First-principles data

According to DFT-r2SCAN, a (012)-oriented Y₂Sc₃Pd₄Si₆ surface [Immm] has a surface energy of 1.40 J/m².
At the DFT-r2SCAN level, a (013)-oriented Pd₄GeSb surface [Pnma] shows a surface energy of 1.01 J/m².
At the r²SCAN+U level, the (0001) surface of NiGeTeO6 [P-31c] (remark: may be polar) shows a surface energy of 2.06 J/m².
At the r²SCAN+rVV10 level, a (010)-oriented KTmBr₄ surface [C2/c] shows a surface energy of 0.16 J/m².
According to r²SCAN+rVV10, a (311)-oriented Ti₃Cd₃O surface [Fd3̄m] (remark: perhaps lowered by a distortion) has a surface energy of 1.22 J/m².
According to r²SCAN+rVV10, a (112)-oriented Hg₂CdSe₂S surface [Cm] has a surface energy of 0.38 J/m².
At the r²SCAN+rVV10 level, a (110)-oriented fluorite-type AuIn₂ surface shows a surface energy of 0.89 J/m².
At the DFT-r2SCAN level, a (041)-oriented KLuZnSe₃ surface [Cmcm] (remark: perhaps lowered by a distortion) shows a surface energy of 0.39 J/m².
At the DFT-r2SCAN level, a (021)-oriented K₂Cu₅Te₅ surface [Cmcm] shows a surface energy of 0.24 J/m².
According to DFT-r2SCAN, a (201)-oriented Li₃Cu₂O₄ surface [C2/m] has a surface energy of 0.47 J/m².
At the DFT-r2SCAN level, a (210)-oriented Ru₂Be₂Ga surface [P4/mbm] shows a surface energy of 2.25 J/m².
At the DFT-r2SCAN level, a (110)-oriented NiPdSi₂ surface [P2₁/m] (without spin polarization) shows a surface energy of 1.50 J/m².